First-principles data

intermetallic Mg3VIr4 (R-3m) / SCAN / average DOS within approximately ±0.2 eV of the Fermi level: 0.409 states/eV per atom
intermetallic RhCo5 (P-62m) / r2SCAN+rVV10 / average DOS within approximately ±0.2 eV of the Fermi level: 0.739 states/eV per atom / near-EF spin polarization: -70.46 % / largest local magnetic moment (spin contribution): 1.932 Bohr magnetons